Simulation summary

Q: What does ωB97M-V/SMD//B3LYP-D4 give for low-k OSG hydrolysis in water with H₃PO₄ assisting (cluster Si(OSiH₃)(CH₃)₂-OSiH₃, Si-O bond broken) (with 3 extra water molecules treated explicitly, 1 mol L⁻¹ etchant, direct pathway involving no adduct) (remark: this method missed its lab check; the change with temperature is unreliable)?
A: The ΔG‡(80 °C, largest rise from reactants or any earlier minimum) is 113.9 kJ mol⁻¹, the log10 of the per-bond transition state theory rate in s⁻¹ at 80 °C in 1 M etchant is -4.0, the ΔG‡(160 °C, largest rise from reactants or any earlier minimum) is 130.1 kJ mol⁻¹ and the log10 of the per-bond transition state theory rate in s⁻¹ at 160 °C in 1 M etchant is -2.7.

Q: What does ωB97M-V/SMD//B3LYP-D4 give for Si–O bond cleavage in SiF₃-OGe(OH)₃ (a cluster model of SiGe oxide) by HF and H₃O⁺ in aqueous solution (associative mechanism, 3 additional explicit waters, preformed etchant complex at 1 mol/L) (remark: this method missed its lab check; the change with temperature is unreliable)?
A: The ΔG‡(80 °C, largest rise from reactants or any earlier minimum) is 50.0 kJ mol⁻¹ and the log10 of the Eyring rate constant per bond (s⁻¹) at 80 °C and 1 M preassociated etchant is 5.5.

Task: estimate the ωB97M-V/SMD//B3LYP-D4 result for the oxidation of the Ge–Ge bond in the germanium cluster model GeH(GeH₃)F–GeH₃ by peracetic acid in aqueous solution (stepwise oxidative pathway, 1 M etchant, 3 added explicit waters) (remark: this method missed its lab check; the change with temperature is unreliable; ωB97M-V's barriers for Ge and SiGe are far above those from measured etch rates).
Answer: ΔG‡(80 °C, largest rise from reactants or any earlier minimum) 134.2 kJ mol⁻¹ and log10 of the per-bond transition state theory rate in s⁻¹ at 80 °C in 1 M etchant -7.0

Q: What does ωB97M-V/SMD//B3LYP-D4 give for the aqueous cleavage of the Ge-O bond of GeCl2(OH)-OGeH3 (a cluster model of GeO2) by acid hydrolysis with H3O⁺ (3 further explicit waters, etchant at 1 mol/L, associative path) (remark: this method missed its lab check; the change with temperature is unreliable)?
A: The ΔG‡(80 °C, largest rise from reactants or any earlier minimum) is 70.0 kJ mol⁻¹, the log10 of the per-bond transition state theory rate in s⁻¹ at 80 °C in 1 M etchant is 2.5, the ΔG‡(160 °C, largest rise from reactants or any earlier minimum) is 87.4 kJ mol⁻¹ and the log10 of the per-bond transition state theory rate in s⁻¹ at 160 °C in 1 M etchant is 2.4.

Task: estimate the ωB97M-V/SMD//B3LYP-D4 result for the Si–C bond-breaking reaction of SiF₃-CH(SiH₃)₂ (a cluster modeling SiC or SiCO) with F⁻ in water (3 additional explicit water molecules, 1 M etchant, associative mechanism) (remark: this method missed its lab check; the change with temperature is unreliable).
Answer: overall free-energy barrier ΔG‡ (80 °C, largest climb from the reactants or any earlier minimum, even an off-pathway one) 119.5 kJ mol⁻¹ and log10 of the per-bond transition state theory rate in s⁻¹ at 80 °C in 1 M etchant -4.8

Q: What does ωB97M-V/SMD//B3LYP-D4 give for the aqueous cleavage of the Si-O bond of SiF2-O in the ring SiF2O(SiH2O)3 (a cluster model of SiO2) by HF (3 further explicit waters, etchant at 1 mol/L, associative path) (remark: this method missed its lab check; the change with temperature is unreliable)?
A: The ΔG‡(80 °C, largest rise from reactants or any earlier minimum) is 52.9 kJ mol⁻¹ and the log10 of the per-bond transition state theory rate in s⁻¹ at 80 °C in 1 M etchant is 5.0.

Q: What does ωB97M-V/SMD//B3LYP-D4 give for the aqueous cleavage of the Si-O bond of Si(OH)-O at a corner of the cage Si4O6, whose other corners bear H (a cluster model of SiO2) by water (associative route in pure H₂O, 3 explicit waters in addition to the reactants) (remark: this method missed its lab check; the change with temperature is unreliable)?
A: The ΔG‡(80 °C, largest rise from reactants or any earlier minimum) is 72.5 kJ mol⁻¹, the per-bond log10 TST rate (rate in s⁻¹) in water alone at T = 80 °C is 2.1, the ΔG‡(160 °C, largest rise from reactants or any earlier minimum) is 87.2 kJ mol⁻¹ and the per-bond log10 TST rate (rate in s⁻¹) in water alone at T = 160 °C is 2.4.

Task: estimate the ωB97M-V/SMD//B3LYP-D4 result for Si–N bond cleavage by aqueous NH₂O⁻ in the silicon nitride cluster model Si(OH)₃-N(SiH₃)₂ (3 additional explicit water molecules, 1 M etchant, associative mechanism) (remark: this method missed its lab check; the change with temperature is unreliable; ωB97M-V's Si-N barriers are far below those from measured etch rates).
Answer: ΔG‡(80 °C, largest rise from reactants or any earlier minimum) 72.0 kJ mol⁻¹ and log10 of the per-bond transition state theory rate in s⁻¹ at 80 °C in 1 M etchant 2.2